Simulation summary

* the gas-phase reaction AlMeCl2(AsH3) → AlMeCl2 + AsH3: ωB97M-V//PBE0-D3(BJ) (remark: this method missed its lab check) Gibbs free energy of reaction at 298 K and 1 bar 1 kJ/mol, Gibbs free energy of reaction at 500 K and 1 bar -29 kJ/mol, Gibbs free energy of reaction at 700 K and 1 bar -59 kJ/mol
* gas-phase reaction AlMeCl2(C2H4) → AlMeCl2 + C2H4: ωB97M-V//PBE0-D3(BJ) (remark: this method missed its lab check) Gibbs free energy of reaction at 298 K and 1 bar 1 kJ/mol, Gibbs free energy of reaction at 500 K and 1 bar -28 kJ/mol, Gibbs free energy of reaction at 700 K and 1 bar -57 kJ/mol